Calculated properties

formula & space group & system & theory & remark & result \\
\hline
triclinic Cd₃Hg₂SbSe₅Zn & P1 & middle pair & DFT-HSE06 & - & calculated largest energy gap near the Fermi level 0.860 eV; calculated energy separation between the highest filled and lowest empty states 0.860 eV \\
LiAgBi2Se4 & P2/m & neutral Ag-on-Bi antisite (site 1 of 2), 32-atom cell & rMS-RPBEl & - & calculated largest energy gap near the Fermi level 0.723 eV; calculated energy separation between the highest filled and lowest empty states 0.000 eV \\
tetragonal HgSiTe₄Tl₂ & I4̄2m & neutral missing Hg atom (v_Hg), relative to the pure elements, supercell of 32 atoms & DFT (LDA) & doubtful: it includes the strain energy of another functional's geometry & energy of formation 1.74 eV \\
orthorhombic AlCa₂Si & Amm2 & (010) surface, d_slab = 11.1 Å & DFT-r2SCAN & - & average distance from each atom to its closest neighbor 2.804 Å; film thickness (nucleus to nucleus) 9.206 Å; shortest interatomic distance 2.456 Å \\
monoclinic Au₆Hf₂Ru & C2/m & - & DFT-HSE06 & - & calculated bandgap 0.00 eV \\
orthorhombic K₂Pd₃Se₄ & Fddd & neutral Pd antisite on the Se site (Pd_Se), relative to the pure elements, supercell of 36 atoms & r2SCAN+D3(BJ)-ATM & - & energy of formation 2.26 eV \\
Ni5S8 & C2/m & - & DFT-HSE06 & - & density of electronic states g(E) within roughly 0.4 eV on either side of the Fermi level 0.358 states/eV per atom \\
Ni3ZnC & Pm-3m & Ge substituting for C, 1 in 8 & DFT-r2SCAN & - & density of electronic states g(E) within roughly 0.4 eV on either side of the Fermi level 0.484 states/eV per atom \\
tetragonal Au₂BaInSn & P4/nmm & - & DFT-r2SCAN & - & density of electronic states g(E) within roughly 0.2 eV on either side of the Fermi level 0.498 states/eV per atom \\
monoclinic Au₉Sn & C2/m & (100) surface, d_slab = 4.7 Å & DFT-r2SCAN & - & E_vac − E_F 5.36 eV \\
monoclinic Au₃In₂Pd & C2/m & (001) surface, d_slab = 8.9 Å & DFT-r2SCAN & doubtful & density of electronic states g(E) within roughly 0.2 eV on either side of the Fermi level 0.318 states/eV per atom \\
orthorhombic CoIrO₈Rh₂ & Cmmm & neutral missing O atom (v_O) (next to 1 Co and 2 Rh), 24 atoms/cell & DFT-PBEsol & - & density of electronic states g(E) within roughly 0.4 eV on either side of the Fermi level 0.606 states/eV per atom \\